crystal & space group & theory & result \\
\hline
Eu2PtSi3 & P6/mmm & r2SCAN & ω$_p$ 2.37 eV; √⟨v_F²⟩ 2.41 ×10⁵ m/s; ρλ 25.0 ×10⁻¹⁶ Ω m²; smallest principal plasma frequency 2.35 eV; largest intraband plasma frequency 2.40 eV; ρλ product along the best axis 23.8 ×10⁻¹⁶ Ω m² \\
ScTiCu$_4$Al$_2$ & P4/mmm & r2SCAN & ω$_p$ 4.34 eV; √⟨v_F²⟩ 6.39 ×10⁵ m/s; ρλ 17.0 ×10⁻¹⁶ Ω m²; smallest principal plasma frequency 4.31 eV; largest intraband plasma frequency 4.36 eV; ρλ product along the best axis 16.8 ×10⁻¹⁶ Ω m² \\
V$_6$AlSn & Pm$\bar{3}$ & r2SCAN & ω$_p$ 2.07 eV; √⟨v_F²⟩ 1.68 ×10⁵ m/s; ρλ 21.3 ×10⁻¹⁶ Ω m² \\
CoPd$_2$ & I4/mmm & r2SCAN & ω$_p$ 6.50 eV; √⟨v_F²⟩ 5.80 ×10⁵ m/s; ρλ 8.07 ×10⁻¹⁶ Ω m²; smallest principal plasma frequency 5.81 eV; largest intraband plasma frequency 6.83 eV; ρλ product along the best axis 6.93 ×10⁻¹⁶ Ω m² \\
Y$_2$ScCBi & P4/mmm & r2SCAN & ω$_p$ 3.45 eV; √⟨v_F²⟩ 3.95 ×10⁵ m/s; ρλ 19.2 ×10⁻¹⁶ Ω m²; smallest principal plasma frequency 3.41 eV; largest intraband plasma frequency 3.47 eV; ρλ product along the best axis 18.4 ×10⁻¹⁶ Ω m² \\
Mg$_2$CuIn$_3$ & Cmcm & r2SCAN & ω$_p$ 6.57 eV; √⟨v_F²⟩ 10.0 ×10⁵ m/s; ρλ 12.6 ×10⁻¹⁶ Ω m²; smallest principal plasma frequency 5.54 eV; largest intraband plasma frequency 7.50 eV; ρλ product along the best axis 10.4 ×10⁻¹⁶ Ω m² \\
Ca$_3$NiCu$_8$ & R$\bar{3}$m & r2SCAN & ω$_p$ 4.85 eV; √⟨v_F²⟩ 5.49 ×10⁵ m/s; ρλ 12.4 ×10⁻¹⁶ Ω m²; smallest principal plasma frequency 4.50 eV; largest intraband plasma frequency 5.49 eV; ρλ product along the best axis 9.34 ×10⁻¹⁶ Ω m² \\
Pr$_2$Re$_3$Si$_5$ & P4/mnc & r2SCAN & ω$_p$ 1.69 eV; √⟨v_F²⟩ 2.28 ×10⁵ m/s; ρλ 41.7 ×10⁻¹⁶ Ω m²; smallest principal plasma frequency 1.13 eV; largest intraband plasma frequency 2.46 eV; ρλ product along the best axis 20.4 ×10⁻¹⁶ Ω m² \\